## Cu3O in P-31m, at 12 GPa
HISS results
remark: without LO-TO splitting
top optical phonon: 518 cm⁻¹

## CoNi5 in P-6m2
r²SCAN results
remark: without LO-TO splitting
top optical phonon: 302 cm⁻¹

## Rb₂SCl₄IBr in I4mm
HSE06 results
remark: without LO-TO splitting
top optical phonon: 340 cm⁻¹

## NbRh₇ in Fm3̄m
PBEsol results
remark: without LO-TO splitting
top optical phonon: 252 cm⁻¹